Formula & Space group & Method & Result \\
\hline
NiPtTe4 & P2/m & r²SCAN+rVV10 & n(Te 5p) per atom summed over filled states 4.1; Te 5p-band center vs. EF (occupied states) -3.75 eV \\
V2MnRh9 & P4/mmm & DFT-r2SCAN & n(V 3d) per atom summed over filled states 3.7; V 3d-band center vs. EF (occupied states) -2.34 eV; n(Mn 3d) per atom summed over filled states 5.5; Mn 3d-band center vs. EF (occupied states) -2.84 eV; n(Rh 4d) per atom summed over filled states 8.2; Rh 4d-band center vs. EF (occupied states) -3.03 eV \\
Pd4CuAs2 & P4/mmm & DFT-r2SCAN & n(Pd 4d) per atom summed over filled states 9.2; Pd 4d-band center vs. EF (occupied states) -3.25 eV; n(Cu 3d) per atom summed over filled states 9.8; Cu 3d-band center vs. EF (occupied states) -2.64 eV; n(As 4s) per atom summed over filled states 1.7; As 4s-band center vs. EF (occupied states) -11.69 eV \\
ZrNbHgC & P-3m1 & DFT-r2SCAN & n(C 2p) per atom summed over filled states 3.2; C 2p-band center vs. EF (occupied states) -3.79 eV \\
AgAlSeS & I212121 & DFT-r2SCAN & n(Ag 4d) per atom summed over filled states 9.9; centre of gravity of the occupied Ag 4d states with respect to the top of the valence band -2.81 eV; n(Al 3p) per atom summed over filled states 1.6; n(Se 4p) per atom summed over filled states 4.8; centre of gravity of the occupied Se 4p states with respect to the top of the valence band -2.58 eV; n(S 3p) per atom summed over filled states 4.8 \\
V2O2IBr & Pmm2 & r²SCAN+U+rVV10 & n(Br 4p) per atom summed over filled states 5.4; centre of gravity of the occupied Br 4p states with respect to the top of the valence band -3.39 eV \\
Ti3Pd2Sn3 & P-62m & DFT-r2SCAN & n(Sn 5p) per atom summed over filled states 2.9; Sn 5p-band center vs. EF (occupied states) -3.43 eV \\
WFeRu2 & P4/mmm & DFT-r2SCAN & n(W 5d) per atom summed over filled states 4.8; W 5d-band center vs. EF (occupied states) -3.47 eV; n(Fe 3d) per atom summed over filled states 6.6; Fe 3d-band center vs. EF (occupied states) -2.86 eV; n(Ru 4d) per atom summed over filled states 7.3; Ru 4d-band center vs. EF (occupied states) -3.01 eV \\
V7Te12 & C2/m & r²SCAN+rVV10 & n(V 3d) per atom summed over filled states 3.9; V 3d-band center vs. EF (occupied states) -1.62 eV; n(Te 5s) per atom summed over filled states 1.8; Te 5s-band center vs. EF (occupied states) -11.28 eV; n(Te 5p) per atom summed over filled states 4.3; Te 5p-band center vs. EF (occupied states) -2.94 eV \\
Ba2SrThTe7 & Imm2 & r²SCAN+rVV10 & n(Ba 5p) per atom summed over filled states 6.0; centre of gravity of the occupied Ba 5p states with respect to the top of the valence band -13.00 eV; n(Th 6d) per atom summed over filled states 2.5; n(Th 5f) per atom summed over filled states 0.6; centre of gravity of the occupied Th 5f states with respect to the top of the valence band -1.16 eV; n(Te 5s) per atom summed over filled states 1.8 \\
C8H7Cl2N3S & P-1 & r²SCAN+rVV10 & n(C 2p) per atom summed over filled states 2.6; centre of gravity of the occupied C 2p states with respect to the top of the valence band -5.58 eV; n(H 1s) per atom summed over filled states 0.6; centre of gravity of the occupied H 1s states with respect to the top of the valence band -7.18 eV; n(N 2p) per atom summed over filled states 3.6; centre of gravity of the occupied N 2p states with respect to the top of the valence band -5.89 eV \\
Zr4CuGa & P4/mcc & DFT-r2SCAN & n(Zr 4d) per atom summed over filled states 3.1; Zr 4d-band center vs. EF (occupied states) -1.25 eV; n(Cu 3d) per atom summed over filled states 9.6; Cu 3d-band center vs. EF (occupied states) -3.55 eV; n(Ga 4s) per atom summed over filled states 1.1; Ga 4s-band center vs. EF (occupied states) -6.47 eV \\